Calculated properties

Task: estimate the a mean-field microkinetic model on optB88-vdW//rev-vdW-DF2 (worse than guessing on published processes) result for thermal ALD of TiAl on Al-terminated γ-TiAl(110) from TiF4, then AlH3(N(CH3)3) (doses: 10 Pa for 2 s then 100 Pa for 10 s, with 5 s purges) (remark: this model missed its lab check; some by-products' volatility is assumed; self-limited growth, off the film's composition).
Answer: net Al atom uptake per ALD cycle at 200 °C 4.0 atoms/nm² and net Ti atom uptake per ALD cycle at 200 °C 1.3 atoms/nm²

Task: estimate the a mean-field microkinetic model on RPBE//rev-vdW-DF2 (worse than guessing on published processes) result for thermal ALD of Al3Sc on Al/Sc-terminated Al3Sc(111) from Sc(MeCp)3, then Al(N(CH3)2)3, then H2 (doses: 10 Pa for 2 s then 100 Pa for 10 s then 100 Pa for 10 s, with 5 s purges) (remark: this model missed its lab check; growth from the precursor alone may be false; the precursor already loosens a ligand as it lands; the model has no sink for the precursor's carbon, so any that stays limits growth; saturation is unsure, as dense layers rebuild the surface; no growth of Al3Sc; that may be false, as this functional puts deposition too far uphill; not yet steady).
Answer: net Al atom uptake per ALD cycle at 300 °C 0.00 atoms/nm², net Sc atom uptake per ALD cycle at 300 °C 0.00 atoms/nm², net Al atom uptake per ALD cycle at 400 °C 0.00 atoms/nm² and net Sc atom uptake per ALD cycle at 400 °C 0.00 atoms/nm²

Task: estimate the a mean-field microkinetic model on RPBE//rev-vdW-DF2 (worse than guessing on published processes) result for thermal-mode ALD of Al<sub>3</sub>Ta, step 1 Ta(CH<sub>3</sub>O)<sub>5</sub>, step 2 Al(CH<sub>3</sub>)<sub>3</sub>, on the Al-terminated Al<sub>3</sub>Ta(110) growth surface (doses: 10 Pa for 2 s then 100 Pa for 10 s, with 5 s purges) (remark: this model missed its lab check; the model has no sink for the precursor's carbon, so any that stays limits growth; saturation is unsure, as dense layers rebuild the surface; no growth of Al3Ta, with solid TaC favoured; that may be false, as this functional puts deposition too far uphill; not yet steady).
Answer: net Al atom uptake per ALD cycle at 100 °C -0.034 atoms/nm² and net Ta atom uptake per ALD cycle at 100 °C 0.00 atoms/nm²

Task: estimate the a mean-field microkinetic model on r2SCAN+rVV10//rev-vdW-DF2 (worse than guessing on published processes) result for thermal ALD of NiAl on Al/Ni-terminated NiAl(110) from Ni(tmeda)Cl2, then Al(CH3)3 (doses: 10 Pa for 2 s then 100 Pa for 10 s, with 5 s purges, tmeda: tetramethylethylenediamine) (remark: this model missed its lab check; the model has no sink for the precursor's carbon, so any that stays limits growth; the precursor may be bound too weakly, as this method favours another spin; the cycles deposit an excess of the co-reactant's metal, with solid C favoured).
Answer: net Al atom uptake per ALD cycle at 400 °C 1.5 atoms/nm² and net Ni atom uptake per ALD cycle at 400 °C 0.00 atoms/nm²